Task: estimate the PBEsol result for La₄PSe₃ in No. 139 (+2.25% equibiaxial strain in (001)).
Answer: mean density of states in a window of roughly ±0.2 eV centred on EF 0.524 states/eV per atom, total energy per atom referenced to zero strain 16.65 meV atom⁻¹ and half-trace of the in-plane stress tensor (compression negative) 4.075 GPa